pristine Ni(111), ordered monolayer of the amine C18H39N (R-NH2 → RNH2*, R = octadecyl)
functional: optB88-vdW on rev-vdW-DF2 geometries
remark: not checked against measurements; a small difference, which magnifies errors
grafting energy per additional molecule between grafting densities of 3.85 and 4.81 nm⁻² (negative = favourable): -3.0 eV
grafting energy per additional molecule between grafting densities of 4.81 and 5.50 nm⁻² (negative = favourable): -2.6 eV

adsorbate-free wurtzite-structure ZnO(10-10), ordered monolayer of the carboxylic acid C19H38O2 (R-COOH → RCOO* + H*, R = octadecyl, H* on a surface anion)
functional: rev-vdW-DF2
remark: not checked against measurements; a small difference, which magnifies errors
grafting energy per additional molecule between grafting densities of 2.98 and 3.98 nm⁻² (negative = favourable): -3.0 eV
grafting energy per additional molecule between grafting densities of 3.98 and 4.47 nm⁻² (negative = favourable): -2.6 eV

bare Ir(111), ordered monolayer of the phosphonic acid C7H9O3P (R-PO(OH)2 → RPO3H* + ½ H2, R = benzyl)
functional: BEEF-vdW on rev-vdW-DF2 geometries
remark: not checked against measurements; a thicker slab probably binds a little more strongly; a small difference, which magnifies errors
grafting energy per additional molecule between grafting densities of 3.93 and 4.49 nm⁻² (negative = favourable): 1.1 eV
grafting energy per additional molecule between grafting densities of 4.49 and 5.24 nm⁻² (negative = favourable): 1.0 eV